Crystal  System  Method  Remark  Fermi level above the amorphous InGa3Zn2O8 VBM at which charge states +4 and +3 have equal formation energy [eV]  Fermi level above the amorphous InGa3Zn2O8 VBM at which charge states +2 and +1 have equal formation energy [eV]
N on O's site with added H near the interface of amorphous HfO2 on amorphous InGa3Zn2O8  0.6 Å into the amorphous InGa3Zn2O8 from interface 1  r2SCAN  one site in one model; one charge is only metastable; the glass itself may hold the carrier; the passivant doesn't stay bonded at the defect; includes a wider rearrangement of the stack; the same calculation in HSE06 missed its lab check  1.74  1.86